Simulation summary

Formula  Symmetry  System  Method  Remark  Result
am-Ga2O3  -  O atom (bonded to 3 Ga; 2.53 Å from the defect) at an O vacancy (charge +2; the missing O was bonded to 3 Ga; nearest metals Ga at 2.4 Å, Ga at 2.5 Å, Ga at 2.6 Å, Ga at 3.5 Å and Ga at 3.5 Å)  r2SCAN meta-GGA  such values missed their lab check; a learned potential made the glass; includes a lasting rearrangement of the glass  quadrupole coupling C_Q of ¹⁷O 6.19 MHz; field-gradient asymmetry η 0.58
O vacancy holding one H in amorphous In-Ga oxide (In:Ga = 1:1)  -  EF = CBM, chemical-potential references ½O2, ½H2  DD-PBE0  a learned potential made the glass; not checked against measurements  standard deviation over sites of the formation energy (charge +1) 0.40 eV
InP (indium monophosphide)  -  Va_In, spin-polarized, total moment 2 μB at charge state -1 and 1 μB at charge state -2  HSE06 hybrid DFT  the same atoms are lower as another defect; the spin is unsure  mass-weighted displacement ΔQ between the charge states (-1/-2) 4.68 amu^½ Å; largest displacement of an atom between the charge states (-1/-2) 0.43 Å
atomic O adsorbed on bare CoSi2(111), ending in a Si-Co-Si trilayer  -  areal density of adsorbates: 0.91 nm⁻²  RPBE  not checked against measurements; a bond of the surface opens  adsorption energy (negative if bound) -5.23 eV; adsorption energy (against half a free O2 molecule) -2.33 eV
stack of MoS2, WS2 and WS2 (bottom to top) in AbA CaC BcB stacking  -  stacking notation starts at the bottom, capitals mark anions, common in-plane lattice imposed on the layers  r²SCAN+rVV10  not checked against measurements  spacing between the facing atomic planes of layers 1 and 2 (from the bottom) 3.113 Å; spacing between the facing atomic planes of layers 2 and 3 (from the bottom) 3.132 Å
organosilicate glass (SiCOH) with two methyl groups to three Si (modelled as Si27C18O45H54)  -  reaction Si-O + HF → Si-F + H-O of one molecule with one Si-O bond, at one 1.63 Å bond picked as typical, with the attacked Si bonded to 3 O and 1 C, and the leaving O to 2 Si at an angle of 145° to the bond  rev-vdW-DF2 on r²SCAN+rVV10 geometries  not checked against measurements; the glass is a bond-switching model  energy of the molecule beside the bond before it reacts (relative to the free gas and the empty glass) -0.35 eV
LaAlO3 in non-crystalline form  -  reaction La-O + NH3 → La-NH2 + H-O of one molecule with one La-O bond, for one 2.79 Å bond chosen for a low-energy transition state, attacked La bonded to 6 O, leaving O bonded to 4 La at 87°, 127° and 130° to that bond  transition-state theory on r²SCAN+rVV10  not checked against measurements; a learned potential made the glass; other bonds change too; the attacked bond doesn't fully break; no tunnelling or back reaction  log10 of the prefactor in s⁻¹ (including the zero-point term, 25 °C) 15.4; log10 of the prefactor in s⁻¹ (including the zero-point term, 400 °C) 14.2; log10 of the prefactor in s⁻¹ (including the zero-point term, 900 °C) 13.8
OH-terminated α-Al2O3(0001) with 15.3 bridging OH nm⁻²  -  band of the Mo-F stretch of F bonded to Mo (2 modes per cell) at the reacting site before the step O-MoF5* + H2O → O-MoF4(OH)* + HF (earlier: MoF6 binds at O-H and loses F as HF), slab model with a cell area of 1.4 nm²  r²SCAN+rVV10  -  mean length of the stretching bonds 1.857 Å; Cartesian force constant between the bond's two atoms (along the bond) 22.3 eV/Å²
CCHCHCCCHO(a) → CCHCHCCCO(a) + H(a) on the Ir(211) facet  -  -  harmonic transition-state theory on RPBE//rev-vdW-DF2  -  log10 of the forward rate constant in s⁻¹ (200 °C) 8.2; log10 of the forward rate constant in s⁻¹ (300 °C) 9.3; log10 of the forward rate constant in s⁻¹ (400 °C) 10.0; log10 of the backward rate constant in s⁻¹ (300 °C, per site at unit coverages) 4.9
pyridine adsorbed on TiN(111), with a full layer of NH in the places of the next N  -  coverage 1.08 per nm², intact  r²SCAN+rVV10  not checked against measurements; an idealized termination  adsorption energy (negative if bound) -0.47 eV
NiSi  Pnma  Mg migration by the vacancy mechanism, on Si's site, paired with a vacancy of Si, axes b < a < c  PBEsol on r²SCAN geometries  not checked against measurements  solute-vacancy binding energy (positive if they attract) 0.04 eV
rhombohedral LiNbO3 (lithium metaniobate)  R3c  (01-12) surface, LiNbO3-type structure, 18.7 Å slab, relaxed in the 1×1 cell, cut between atomic planes 0.98 Å apart, with Li outermost on one side and O on the other, on the side cut with O outermost, for the O atom 2.48 Å below the outermost atom  r2SCAN meta-GGA  may depend on the slab's thickness  outward displacement from the bulk site 0.08 Å; lateral displacement from the bulk site 0.06 Å; Bader charge -1.22 e; shortest O-Nb distance 1.832 Å
HfCp2Cl2 adsorbed on β-Si3N4(0001) with 6.0 NH2 and 6.0 NH per nm²  -  non-dissociative adsorption, θ = 0.67 nm⁻²  RPBE-D3//r²SCAN+rVV10  not checked against measurements  adsorption energy (negative if bound) -0.81 eV
gadolinium-doped AlN, hexagonal BN-like polymorph with planarity enforced, 8.33% cation-site doping  -  +2% biaxial strain relative to the wurtzite phase's (0001) plane, one Al44Gd4N48 SQS cell  r2SCAN meta-GGA  not checked against measurements  lattice constant a 3.236 Å; lattice constant c 4.457 Å
Cu  Fm-3m  Hf migration by the vacancy mechanism, on Cu's site, paired with a vacancy of Cu  r2SCAN meta-GGA  this method missed its lab check on differences between solutes  activation energy of diffusion with equilibrium vacancies 1.63 eV; activation energy of diffusion at a fixed vacancy concentration 0.47 eV
clean W(110) surface versus an a-SiO2 surface with 4.1 OH groups per nm²  -  initial uptake of tris(tert-butoxy)(hydroxy)silane with no inhibitor, p_precursor = 10 Pa  transition-state theory on optB88-vdW//r²SCAN+rVV10 (no better than guessing on published processes)  r2SCAN+rVV10 missed its lab check on sticking probabilities; first steps on ideal surfaces, not a film's selectivity; one patch of a glass that a learned potential made; the slab has a lower form; this approach missed its lab check on selectivity  log10 of the uptake rate on W(110) over that on SiO2 (150 °C) 0.0
AlAs (aluminium arsenide)  -  Mg_i, in the q = +2 charge state  DFT (PBEsol)  -  distance from Mg to As (the 4 nearest As) 2.53 Å; stretching force constant between Mg and As (the 4 nearest As) 4.4 eV/Å²; distance from Mg to Al (the 6 nearest Al) 2.96 Å; stretching force constant between Mg and Al (the 6 nearest Al) 1.9 eV/Å²
Si (elemental silicon)  -  N_Si, charge -1, C3v symmetry, local vibrational mode: the only one, 2-fold degenerate  r2SCAN meta-GGA  -  share of the mode's kinetic energy (on the defect's N) 0.78; share of the mode's kinetic energy (on a Si 1.83 Å from the defect's N, the highest in share of 3 such) 0.07; share of the mode's kinetic energy (on a Si 1.83 Å from the defect's N, the 2nd highest in share of 3 such) 0.07; share of the mode's kinetic energy (on a Si 1.83 Å from the defect's N, the 3rd highest in share of 3 such) 0.07
GaN (wurtzite), Y content 25% of cation sites  -  relaxed lattice parameters and positions (zero stress), one Ga36Y12N48 SQS, no configurational averaging  r²SCAN+rVV10  -  mean Born effective charge of Ga (perpendicular to c) 2.69 e; mean Born effective charge of Ga (along c) 2.77 e; mean Born effective charge of Y (perpendicular to c) 3.20 e; mean Born effective charge of Y (along c) 3.48 e; mean Born effective charge of N (perpendicular to c) -2.82 e; mean Born effective charge of N (along c) -2.94 e
pyridine adsorbed on bare rutile TiO2(110)  -  non-dissociative adsorption, θ = 0.87 nm⁻²  r²SCAN+rVV10  -  deformation energy of the surface 0.32 eV; deformation energy of the adsorbate 0.02 eV; interaction energy of the deformed adsorbate and surface -1.86 eV; nonlocal dispersion term of the adsorption energy -0.36 eV
gas-phase dissociative electron attachment e⁻ + CF3CH2 → CH2=CF2 + F⁻  -  parent molecule: 2,2,2-trifluoroethyl radical  ωB97M-V//ωB97X-D3(BJ)  not checked against measurements  thermochemical threshold energy at 0 K -0.70 eV
gas-phase ion-pair formation e⁻ + PH2(OSiMe3) → PH(OSiMe3)⁺ + H⁻ + e⁻  -  -  CCSD(T)//ωB97X-D3(BJ)  not checked against measurements  thermochemical threshold energy at 0 K 9.96 eV
polar o-HfO2 with 6.25% of the cations replaced by Al and 1.56% of the O sites left vacant as compensation  -  (001) thin film under +1% biaxial strain, one quasirandom Hf30Al2O63 supercell  r²SCAN+rVV10  -  mean Born effective charge of Al 3.33 e; mean Born effective charge of Hf 5.15 e; mean Born effective charge of O -2.56 e
Heusler AlCu2Zr  Fm-3m  relaxed using the r2SCAN functional  r²SCAN + Boltzmann transport with a constant mean free path  this method missed its lab check  ordinary weak-field Hall coefficient at 295 K (negative if electron-like) -2.02 ×10⁻¹⁰ m³/C
a-SiO2 (4.1 OH/nm²)  -  reaction O-[C3H9Si]* + MoOCl4 → O-MoCl4(O[C3H9Si])* at a full inhibitor layer of (dimethylamino)trimethylsilane (bound by SiMe3(NMe2) + H* → SiC3H9* + C2H7N; 2.8 per nm²), 1.45 nm² periodic slab model  HSE06-D3(BJ)//r²SCAN+rVV10  not checked against measurements; one patch of a glass that a learned potential made; the slab has a lower form  transition-state energy (relative to the separated reactants) 1.55 eV; activation barrier (from the adsorbed state) 2.19 eV; reaction energy (from the separated reactants to the adsorbed products) 0.08 eV
isolated neutral Br–Ag atom pair  -  lowest state found, referenced to the free atoms  scalar-relativistic CCSD(T)  not checked against measurements  interaction energy (1 Å apart) 183.2 eV; interaction energy (1.1 Å apart) 113.1 eV; interaction energy (1.2 Å apart) 70.79 eV; interaction energy (1.3 Å apart) 44.58 eV; interaction energy (1.4 Å apart) 27.87 eV; interaction energy (1.5 Å apart) 16.99 eV
reactant complex of the gas-phase silylation Cu(Me-amd) + Si2H6 → Cu(SiH3) + SiH3N(C(CH3)(NCH3))(CH3)  -  singlet; Me-amd: N,N'-dimethylacetamidinate  ωB97X-D3(BJ)  -  Cu-N distance (bond that the reaction breaks) 1.99 Å; Cu-N Mayer bond order (bond that the reaction breaks) 1.06; Si-Si distance (bond that the reaction breaks) 2.67 Å; Si-Si Mayer bond order (bond that the reaction breaks) 0.40; Cu-Si distance (bond that the reaction forms) 2.27 Å; Cu-Si Mayer bond order (bond that the reaction forms) 0.67
AlN (wurtzite), Lu content 33.3% of cation sites  -  (0001) thin film under 0% biaxial strain, one quasirandom Al32Lu16N48 supercell  r²SCAN+rVV10  -  effective coordination number of Al 3.9; mean bond length of Al 1.917 Å; effective coordination number of Lu 4.0; mean bond length of Lu 2.165 Å; effective coordination number of N 3.6; mean bond length of N 1.962 Å
t-HfO2 (001) slab in vacuum (P42/nmc, 6 cation layers)  -  reference cell for hkl: 3.6 × 3.6 × 5.2 Å, adsorbate loading per face: 1 HCl per 25 Å²  r²SCAN+rVV10  not checked against measurements; the film left that phase as it relaxed, and what it became depends on the search  excess stress per face along the cell's 5.04 Å edge (positive if tensile) -4.87 N/m; excess stress per face perpendicular to the cell's 5.04 Å edge (positive if tensile) -8.84 N/m; magnitude of the shear excess stress per face along the cell's 5.04 Å edge 1.77 N/m
bare Ru(0001)  -  inhibitor layer of 3-hexyne (bound by hexyne → C6H9* + ½ H2), 1.57 nm² cell  RPBE//r²SCAN+rVV10  r2SCAN+rVV10 missed its lab check on layers' densities and losses  reaction energy per added molecule (from 0 to 0.6 per nm²) -1.29 eV; reaction energy per added molecule (from 0.6 to 1.3 per nm²) -1.12 eV; reaction energy per added molecule (from 1.3 to 1.9 per nm²) -0.93 eV; reaction energy per added molecule (from 1.9 to 2.5 per nm²) -0.51 eV; reaction energy per added molecule (from 2.5 to 3.2 per nm²) 1.32 eV; reaction energy per added molecule (from 3.2 to 3.8 per nm²) 2.35 eV
monoclinic InGaZnO4 (indium gallium zinc oxide)  P2/m  Sb_Ga, ordered cation arrangement, net magnetization 0 μB (q = +2), 1 μB (q = +1)  r2SCAN meta-GGA  one charge is never the lowest (negative U); such energies were too low in their lab check  vertical photoionization energy (electron release from charge +1) 1.27 eV; vertical emission energy if radiative (hole capture at charge +1) 0.52 eV
clean (10-10)-oriented GaN surface  -  reaction Zn(C2H5)2(g) → ZnC2H5* + C2H5* (dissociative adsorption; ZnC2H5 goes to the N atom and C2H5 to the Ga atom) at two top atoms that surface each other across a trough (bare Ga and bare N), 1.32 nm² simulation cell  r²SCAN+rVV10  -  zero-point correction to the reaction energy (from the separated reactants to the product) 0.02 eV